[DD-RSH-CAM] ordered In0.25Al0.75P [No. 215], substitutional Nb impurity at the Al site, chemically ordered alloy: minimum stable charge q_min = -1 e
[r2SCAN+rVV10] O3 on the clean rutile GeO2(110) surface, 0.93 intact molecules per nm²: shortest bond from adsorbate O to surface Ge = 2.32 Å, maximum adsorption-induced O–O bond length change = 0.019 Å
[HISS] interstitial H near the interface of SiO2 on the polar faces of Al0.25Ga0.75N, 2.4 Å into amorphous SiO2 from interface 2, N face (000-1) of Al0.25Ga0.75N against SiO2, bonded to 1 O at charge +1 and to 1 Ga at charge -1 (remark: one site in one model; its depth differs with its charge; the same calculation in HSE06 missed its lab check): Et − Ev (+1/-1), Al0.25Ga0.75N = 3.59 eV
[DD-r2SCAN + one-dimensional multiphonon theory with HSE06 coupling] diamond-cubic Ge [Fd-3m], Bi on Ge's site next to S on Ge's site, net spin 0 μB at charge +1 and 1 μB at charge 0 (remark: it has rearranged away from the named sites; one charge is never the lowest (negative U); the carrier changes its orbital on the way; from an extrapolated curve; near or past the s-wave limit, so it only shows fast capture; such values missed their lab check badly, and real capture can be far faster): direct nonradiative multiphonon electron capture cross section at T = 300 K, initial charge state +1 = 2.5e-13 cm²
[RPBE-D3//r2SCAN+rVV10] EtOH adsorbed on bare 4H-SiC(11-20), coverage 0.93 per nm², reacted: split into C2H5O (on Si) and H (on C), 1 O-H bond opened (remark: the same calculation in r2SCAN+rVV10 missed its lab check; other products may be lower): energy change on reactive adsorption of the gas-phase molecule (negative if exothermic) = -3.14 eV
[rev-vdW-DF2//r2SCAN+rVV10] (10-14) CoCl2 surface, ligand transfer Cl* + H(Me2amd) → Me2amd* + HCl (Me2amd = N,N'-dimethylacetamidinate), which hands Me2amd to a top Co atom (originally bonded to 5 Cl), surface unit cell of 1.49 nm² (remark: r2SCAN+rVV10 missed its lab check on barriers; a lower path may exist; the product has a lower form; the saddle may be that of another motion): overall energy barrier, desorption included (largest energy rise from any state to any later state) = 1.98 eV
[rev-vdW-DF2] Ir(111) (clean), band of the bend of SiH bonded to Cl and two Ir (the lower in wavenumber of 2 such; one mode per cell) at the reacting site before the step SiH2Cl* → SiH2* + Cl* (earlier: SiH2Cl2 dissociates at its bond to Cl), 1.0 nm² supercell (remark: not checked against measurements; one H had left the Si atom beforehand, which the equation doesn't show): IR band intensity per simulation cell (electric field along the surface normal) = 1.6 km/mol
[hybrid DFT (HSE06)] interstitial H near the interface of HfSiO4 on Si(001), 0.2 Å into the amorphous HfSiO4 from interface 1, the upper (001) face of Si against HfSiO4, bonded to 1 Si at charge +1, bonded to 1 Si at charge -1 (remark: one site in one model; a metastable level; its rebonding leaves an atom further out short of a bond; its depth differs with its charge; this method missed its lab check): 0/-1 trap level above the silicon valence band edge = 0.44 eV, depth of the (0/-1) transition level below the Si conduction band edge = 0.68 eV, 0/-1 trap level above the valence band edge of amorphous HfSiO4 = 3.20 eV, E_CBM(a-HfSiO4) − ε(0/-1) = 2.70 eV
[r2SCAN ΔSCF on r2SCAN+rVV10 geometries] hydroxylated monoclinic (-111) HfO2 with surface densities of 2.3 × 10¹⁴ cm⁻² terminal OH, 2.3 × 10¹⁴ cm⁻² bridging OH and 2.3 × 10¹⁴ cm⁻² H2O, N atom (in C12H33HfN4; bonded to 2 C and Hf; one of 2 alike) of reacted Hf(NEtMe)4 (turned into C12H33HfN4 (with H from the slab, on Hf and O)), at a coverage of 0.76/nm² (remark: not checked against measurements; other products may be lower): EB(N 1s) − EB(N 1s of N bonded to 2 C and one Hf in gaseous TEMAH) = -0.44 eV, N 1s core-level shift in the initial-state approximation, referenced to N bonded to 2 C and one Hf in the free Hf(NEtMe)4 molecule = 0.40 eV, contribution of final-state effects to the N 1s XPS shift relative to nitrogen bonded to 2 C and Hf in gaseous tetrakis(ethylmethylamido)hafnium = -0.84 eV
[LAK on r2SCAN geometries] amorphous In-Ga-O with In:Ga = 3:1, O atom (bonded to 2 In and 2 Ga; to 1 In and 2 Ga without the defect; 3.89 Å from the defect) at interstitial H (charge +1; as a hydroxyl; nearest metals Ga at 2.5 Å, In at 2.5 Å, Ga at 2.7 Å, In at 2.7 Å and Ga at 3.0 Å) (remark: such values missed their lab check; a learned potential made the glass; includes a lasting rearrangement of the glass): ¹⁷O quadrupole coupling C_Q (eQV_zz/h) = -1.81 MHz
[DD-r2SCAN] cubic Y2O3 [Ia-3], Ni on Y's site, on the Y site with 6 O neighbours at a mean 2.28 Å, net spin 2 μB at charge -1 and 1 μB at charge -2, in a metastable form at charge -2 (remark: such values missed their lab check): lattice relaxation energy in charge state -1, starting from the relaxed structure of charge state -2 = 2.09 eV
[DFT (r2SCAN)] 180° domain wall lying on (11-20) in R3c LiTaO3, Y-wall, +3% biaxial strain in the plane normal to the polar axis (remark: not checked against measurements): wall energy = 69.9 mJ/m², ΔE‡ for a one-step displacement of the whole domain wall, per wall area = 16.0 mJ/m², polarisation change across the domain wall = 112.2 μC/cm²
[r2SCAN molecular dynamics] tetragonal α-cristobalite SiO2(101) with single silanols (4.9 per square nanometre) and 4.9 added HCl per square nanometre, one impact of a neutral 25 eV Ar atom, normal incidence, aimed 0.1 Å from the highest Si atom, on a line passing 1.42 Å from Cl 2.3 Å above the top and 0.07 Å from H 0.8 Å above the top, slab at 0 K, depth measured below the host's highest atom, negative above it (remark: the total energy wasn't well conserved; one trajectory, not a mean): potential energy gained by the system at time 33.9 fs = 1.99 eV, potential energy gained by the system at time 41.4 fs = 3.01 eV, potential energy gained by the system at time 87.5 fs = 6.21 eV, potential energy gained by the system at time 161.7 fs = 10.98 eV, potential energy gained by the system at time 304.7 fs = 6.67 eV, potential energy gained by the system at time 443.7 fs = 4.46 eV
[r2SCAN with semicore states] amorphous In-Ga-O with In:Ga = 2:1, Ga atom (bonded to 4 O at 1.81 to 1.87 Å), no defects, quench #5 (remark: such values missed their lab check; a learned potential made the glass): ⁷¹Ga quadrupolar coupling constant C_Q = -24.5 MHz
[RPBE] diffusive transport of fluorine in the bulk of copper (remark: the same calculation in r2SCAN missed its lab check): Ea (diffusion, incl. any defect formation) = 1.04 eV
[HSE06 ΔSCF] a-Al2O3 on a-InGa3Zn2O8, O atom (bonded to 3 Al at 1.79 to 1.97 Å; 3.6 Å from the defect's centre; 2.5 Å into the amorphous Al2O3 from the interface) at an O vacancy with added 2 H (charge +2; 0.1 Å into the amorphous Al2O3 from the interface) in a stack (remark: atoms' shifts narrowly missed their lab check; one small model of the interface; includes a wider rearrangement of the stack): O 1s chemical shift from the average binding energy in the bulk-like region of the amorphous Al2O3 in the absence of the defect = 0.48 eV